First-principles data

r²SCAN gives the (10-11) surface plane of La3Cu2 intermetallic (space group No. 148) a surface energy σ of 0.81 J/m^2. GW (G0W0@r²SCAN) predicts that Ba2InNbO6 (space group Fm-3m) (start: r²SCAN) has a computed band gap of 5.56 eV.